DFT results

extra Ca atom in hydrogenated amorphous silicon carbide (SiC:H) with 42% H, 0 charge state, average over supercells
functional: DD-PBE0 on r2SCAN geometries
remark: not checked against measurements; the glass is a bond-switching model; a lower path may be missing
barrier to migrate 10 Å from its lowest site: 2.78 eV

extra Mo atom in OSG (SiCOH) with a methyl group on every Si, 0 charge state, average over supercells
functional: r2SCAN meta-GGA
remark: not checked against measurements; the glass is a bond-switching model; charge or spin leaves the guest in some cells; an electronic state is unsure; a lower path may be missing
barrier to migrate 10 Å from its lowest site: 2.86 eV

an extra Cu atom in amorphous Sc2O3, charge +1, mean over cells
functional: r2SCAN+rVV10 on r2SCAN geometries
remark: not checked against measurements; a learned potential made the glass
barrier to migrate 10 Å from its lowest site: 1.51 eV

Mo interstitial in a-Zr₂Al₂O₇, +3 charge state, average over supercells
functional: r2SCAN meta-GGA
remark: not checked against measurements; a learned potential made the glass; a lower path may be missing; a saddle is unconfirmed
barrier to migrate 10 Å from its lowest site: 5.87 eV

one excess Al atom in organosilicate low-k dielectric (SiCOH) with 1/4 of bridges as CH₂, 0 charge state, average over supercells
functional: r2SCAN meta-GGA
remark: not checked against measurements; the glass is a bond-switching model
barrier to migrate 10 Å from its lowest site: 2.35 eV

an extra Cu atom in amorphous Na2Si2O5, charge 0, mean over cells
functional: PBEsol on r2SCAN geometries
remark: not checked against measurements; a learned potential made the glass; a lower path may be missing; charge or spin leaves the guest in some cells
barrier to migrate 10 Å from its lowest site: 1.17 eV

an extra Mg atom in amorphous MgSiO3, charge +2, mean over cells
functional: HSE06 on r2SCAN geometries
remark: not checked against measurements; a learned potential made the glass
barrier to migrate 10 Å from its lowest site: 2.28 eV

K interstitial in a-CaMgSi₂O₆, +1 charge state, average over supercells
functional: HSE06 on r2SCAN geometries
remark: not checked against measurements; a learned potential made the glass
barrier to migrate 10 Å from its lowest site: 2.31 eV

extra Li atom in ordinary-density amorphous SiO₂ built by bond switching, +1 charge state, average over supercells
functional: r2SCAN meta-GGA
remark: not checked against measurements; the glass is a bond-switching model
barrier to migrate 10 Å from its lowest site: 0.64 eV

an extra Ir atom in hydrogenated amorphous silicon nitride (SiN:H) with 20% H, charge 0, mean over cells
functional: r2SCAN+rVV10 on r2SCAN geometries
remark: not checked against measurements; the glass is a bond-switching model; may be too low, as a lower state was found
barrier to migrate 10 Å from its lowest site: 3.50 eV

extra ruthenium atom in a borosilicate glass with four B to 15 Si atoms, +1 charge state, average over supercells
functional: PBEsol on r2SCAN geometries
remark: not checked against measurements; the glass is a bond-switching model
barrier to migrate 10 Å from its lowest site: 0.44 eV

In interstitial in a-Si₄O₅N₂, +1 charge state, average over supercells
functional: DD-PBE0 on r2SCAN geometries
remark: not checked against measurements; a learned potential made the glass
barrier to migrate 10 Å from its lowest site: 2.26 eV

a-SiOₓ with x = 1.5 and one extra Mg atom, 0 charge state, average over supercells
functional: DD-PBE0 on r2SCAN geometries
remark: not checked against measurements; the glass is a bond-switching model; an electronic state is unsure; charge or spin leaves the guest in some cells; a lower path may be missing
barrier to migrate 10 Å from its lowest site: 2.83 eV

extra Cu atom in amorphous SiO₂ with one OH group per six Si, 0 charge state, average over supercells
functional: r2SCAN meta-GGA
remark: not checked against measurements; the glass is a bond-switching model; a lower path may be missing
barrier to migrate 10 Å from its lowest site: 1.69 eV

an extra K atom in amorphous ZrO2, charge +1, mean over cells
functional: r2SCAN meta-GGA
remark: not checked against measurements; a learned potential made the glass; a lower path may be missing
barrier to migrate 10 Å from its lowest site: 3.79 eV

an extra Li atom in amorphous Zn2SiO4, charge +1, mean over cells
functional: r2SCAN+rVV10 on r2SCAN geometries
remark: not checked against measurements; a learned potential made the glass; a lower path may be missing
barrier to migrate 10 Å from its lowest site: 1.12 eV

Ru interstitial in a-AlN, +1 charge state, average over supercells
functional: r2SCAN meta-GGA
remark: not checked against measurements; a learned potential made the glass
barrier to migrate 10 Å from its lowest site: 3.31 eV

an extra Cu atom in hydrogenated amorphous carbon (a-C:H) with 36% H, charge 0, mean over cells
functional: HSE06 on r2SCAN geometries
remark: not checked against measurements; the glass is a bond-switching model
barrier to migrate 10 Å from its lowest site: 1.61 eV

an extra Mo atom in amorphous Ta2O5, charge 0, mean over cells
functional: HSE06 on r2SCAN geometries
remark: not checked against measurements; a learned potential made the glass; charge or spin leaves the guest in some cells; a saddle is unconfirmed; an electronic state is unsure
barrier to migrate 10 Å from its lowest site: 2.10 eV

extra Mo atom in amorphous fluorosilicate glass (SiOF) with 7% F, +1 charge state, average over supercells
functional: r2SCAN+rVV10 on r2SCAN geometries
remark: not checked against measurements; the glass is a bond-switching model
barrier to migrate 10 Å from its lowest site: 0.66 eV

additional lithium atom in an a-C:H matrix with 36 atomic percent hydrogen, 0 charge state, average over supercells
functional: PBEsol on r2SCAN geometries
remark: not checked against measurements; the glass is a bond-switching model; charge or spin leaves the guest in some cells
barrier to migrate 10 Å from its lowest site: 1.25 eV

interstitial Zn in a-SiCN:H with 21 at.% H, 0 charge state, average over supercells
functional: DD-PBE0 on r2SCAN geometries
remark: not checked against measurements; the glass is a bond-switching model; the guest binds to a flaw of the glass in some cells; may be too low, as a lower state was found; an electronic state is unsure; a lower path may be missing
barrier to migrate 10 Å from its lowest site: 3.24 eV

extra In atom in amorphous fluorosilicate glass (SiOF) with 7% F, +1 charge state, average over supercells
functional: r2SCAN meta-GGA
remark: not checked against measurements; the glass is a bond-switching model
barrier to migrate 10 Å from its lowest site: 1.10 eV

Ru interstitial in a-TiO₂, +4 charge state, average over supercells
functional: r2SCAN meta-GGA
remark: not checked against measurements; a learned potential made the glass; a lower path may be missing
barrier to migrate 10 Å from its lowest site: 3.30 eV